Computed values

With HSE, we obtain for Ga2Sb2TeS3Se2 (P1) a theoretical bandgap energy of 1.9 eV.